DFT results

compound, case, functional, remark, result
"W (110), bare", "(cyclopentadienyl)tris(dimethylamido)hafnium adsorbed on a full inhibitor layer of butyl(dimethylamino)dimethylsilane (bound by SiMe2(nBu)(NMe2) → SiC8H20N* + ½ H2; 2.0 per nm²), 1.48 nm² supercell", r2SCAN+rVV10, -, "shortest H(molecule)–H(inhibitor) distance 2.19 Å; z(Hf, precursor) − z(top heavy atom, undisturbed layer) 0.1 Å; net Bader charge on the adsorbed molecule 0.02 e"
clean (100)-oriented TiN surface, "(1-ethyl-1,4-cyclohexadiene)(ethylbenzene)ruthenium adsorbed on a full inhibitor layer of pyridine (bound by pyridine → C5H4N* + ½ H2; 4.5 per nm²), less one molecule per cell,, 1.78 nm² supercell", r2SCAN+rVV10, its electronic state is in doubt, "shortest H(molecule)–H(inhibitor) distance 2.05 Å; z(Ru, precursor) − z(top heavy atom, undisturbed layer) 3.2 Å; net Bader charge on the adsorbed molecule 0.01 e"
"Ru (0001), bare", "tricarbonyl(2,3-dimethylbutadiene)ruthenium adsorbed on a full inhibitor layer of acetic acid (bound by AcOH → C2H3O2* + ½ H2; 7.6 per nm²), 1.57 nm² supercell", r2SCAN+rVV10, -, "shortest H(molecule)–H(inhibitor) distance 2.25 Å; z(Ru, precursor) − z(top heavy atom, undisturbed layer) 4.2 Å; net Bader charge on the adsorbed molecule -0.01 e"
a-SiO2 with an OH site density of 4.1 sites/nm², "(1,3-cyclohexadiene)(p-cymene)ruthenium adsorbed on a full inhibitor layer of (dimethylamino)trimethylsilane (bound by SiMe3(NMe2) + H* → SiC3H9* + C2H7N; 2.8 per nm²), less one molecule per cell,, 1.45 nm² supercell", r2SCAN+rVV10, one patch of a glass that a learned potential made; the slab has a lower form, "shortest H(molecule)–H(inhibitor) distance 2.06 Å; z(Ru, precursor) − z(top heavy atom, undisturbed layer) 1.1 Å; net Bader charge on the adsorbed molecule 0.01 e"
amorphous HfO2 with 6.7 OH per nm², "(cyclopentadienyl)tris(dimethylamido)hafnium adsorbed on a full inhibitor layer of isopropanol (bound by iPrOH + OH* → C3H7O* + H2O; 5.0 per nm²), less one molecule per cell,, 1.19 nm² cell", r2SCAN+rVV10, one patch of a glass that a learned potential made, "shortest H(molecule)–H(inhibitor) distance 2.09 Å; z(Hf, precursor) − z(top heavy atom, undisturbed layer) 2.1 Å; net Bader charge on the adsorbed molecule 0.01 e"
"Co (0001), bare", "bis(ethylcyclopentadienyl)ruthenium adsorbed on a full inhibitor layer of acetic acid (bound by AcOH → C2H3O2* + ½ H2; 6.8 per nm²), 1.47 nm² supercell", r2SCAN+rVV10, -, "shortest H(molecule)–H(inhibitor) distance 2.28 Å; z(Ru, precursor) − z(top heavy atom, undisturbed layer) 4.6 Å; net Bader charge on the adsorbed molecule 0.00 e"
bare Cu(111), "(diisopropylamino)silane adsorbed on a full inhibitor layer of aniline (bound by aniline → C6H6N* + ½ H2; 5.4 per nm²), 1.48 nm² cell", r2SCAN+rVV10, -, "shortest H(molecule)–H(inhibitor) distance 2.24 Å; z(Si, precursor) − z(top heavy atom, undisturbed layer) 6.0 Å; net Bader charge on the adsorbed molecule 0.00 e"
"Mo (110), bare", "bis(ethylbenzene)molybdenum adsorbed on a full inhibitor layer of butanal (bound by butanal → C4H7O* + ½ H2; 5.9 per nm²), 1.54 nm² supercell", r2SCAN+rVV10, -, "shortest H(molecule)–H(inhibitor) distance 2.16 Å; z(Mo, precursor) − z(top heavy atom, undisturbed layer) 3.0 Å; net Bader charge on the adsorbed molecule 0.06 e"
"amorphous Si3N4 film surface with NH2 and NH site densities of 4.3 and 4.3 nm⁻², respectively", "(cyclopentadienyl)tris(dimethylamido)hafnium adsorbed on a full inhibitor layer of benzotriazole (bound by benzotriazole + NH2* → C6H4N3* + NH3; 3.4 per nm²), 1.16 nm² supercell", r2SCAN+rVV10, one patch of a glass that a learned potential made; the slab has a lower form, "shortest H(molecule)–H(inhibitor) distance 2.21 Å; z(Hf, precursor) − z(top heavy atom, undisturbed layer) 2.4 Å; net Bader charge on the adsorbed molecule 0.00 e"
a-Al2O3 with an OH site density of 7.2 sites/nm², "bis(tert-butylimido)bis(dimethylamido)molybdenum adsorbed on a full inhibitor layer of aniline (bound by aniline + OH* → C6H6N* + H2O; 4.5 per nm²), less one molecule per cell,, 1.11 nm² supercell", r2SCAN+rVV10, crowded by its periodic images; one patch of a glass that a learned potential made; the slab has a lower form, "shortest H(molecule)–H(inhibitor) distance 2.25 Å; z(Mo, precursor) − z(top heavy atom, undisturbed layer) 3.3 Å; net Bader charge on the adsorbed molecule -0.01 e"
amorphous Ta2O5 with 4.7 OH per nm², "bis(ethylcyclopentadienyl)ruthenium adsorbed on a full inhibitor layer of butylphosphonic acid (bound by BuPO3H2 + OH* → PC4H10O3* + H2O; 4.7 per nm²), 1.27 nm² cell", r2SCAN+rVV10, one patch of a glass that a learned potential made; the slab has a lower form, "shortest H(molecule)–H(inhibitor) distance 2.15 Å; z(Ru, precursor) − z(top heavy atom, undisturbed layer) 1.8 Å; net Bader charge on the adsorbed molecule 0.02 e"